DFT results

With r²SCAN+rVV10, we obtain for Tl2HgO2 (thallium mercury oxide) [C2/m, #12] a mean refractive index change per unit pressure of 91.15 10⁻³ per GPa, a largest stress-optical coefficient of 41.73 per TPa, a maximum M2 (longitudinal acoustic mode) of 538.8 10⁻¹⁵ s³/kg and a largest Brillouin scattering figure of merit n⁷p²/ρv of 4273 10⁻⁹ m² s/kg.
With HSE06, we obtain for C3S2 [Cmce] a calculated direct gap Eg^dir of 2.53 eV.
With PBE, we obtain for HfVMo intermetallic [Imma, #74] a mass per unit volume of 10.49 g/cc, an energy relative to the most stable decomposition products of -59 meV/atom, a cohesive energy of the solid of 6.18 eV/atom and a total DOS at the Fermi energy of 1.18 per eV per atom.
With r2SCAN, we obtain for DyTmCO [R3m] an average volume per atom of 14.8 A^3/atom.
With PBEsol, we obtain for U3Pt3Ga8 intermetallic [Immm, #71] a ΔEf of -0.34 eV/atom.
Calculations on KLaMgMoO6 [P21/m] with r2SCAN yield an average volume per atom of 12.4 A^3/atom.
With LDA against the same mixture, we obtain for KBe4SbO7 [P63mc, #186] (compare: mixture) an energy above the competing phase assemblage in the local-density approximation of -32 meV/atom.
With r2SCAN, we obtain for Ni3Ga3Ge4 (nickel gallium germanide) [I4mm, #107] a ΔEf of -0.10 eV/atom.
With r²SCAN+rVV10, we obtain for Rb2ZnGeSe4 [I-42m, #121] an average volume per atom of 27.5 A^3/atom.
With PBE, we obtain for YSbO2S [P2/c, #13] a magnetic moment of 0.00 μ_B/atom.
Calculations on Eu2SiS4 (europium thiosilicate) [P21/m, #11] with PBE yield a magnetic moment of 2.00 μ_B/atom.
With r2SCAN, we obtain for Ti3P [Cmcm] a magnetic moment of 0.00 μ_B/atom.